| compound | symmetry | case | theory | remark | result |
|---|---|---|---|---|---|
| Al2K2O7Sb2 | P-3m1, trigonal | 300 K | r2SCAN meta-GGA | - | lattice thermal conductivity within one 100 nm grain (a) 2.7 W/(m K); lattice thermal conductivity within one 100 nm grain (b) 2.7 W/(m K); lattice thermal conductivity within one 100 nm grain (c) 1.1 W/(m K) |
| Au2BiGa | R-3m, rhombohedral | - | r2SCAN meta-GGA | - | field gradient Vzz (Au) 1.10 ×10²¹ V/m²; field gradient's asymmetry (Au) 0.00; quadrupole coupling size (Au) 14.5 MHz; highest NQR line (Au) 7.27 MHz |
| Pd2Cu2Ag2Au | C2/m | - | r2SCAN meta-GGA | - | field gradient's asymmetry (Pd) 0.01 |
| CaAlTaO5 | C2/c | Ta on Al's site, in the growth that favours it most | r²SCAN with HSE06 band edges | further charges may be stable | formation energy with Fermi level at valence band top (charge 0) 1.69 eV |